* B2 TiRu, +3% biaxial (110) strain at constant perpendicular cell length: PET-OMat-S (machine-learned potential) elastic strain energy 36.45 meV per atom, average in-plane stress (tensile positive) 12.44 GPa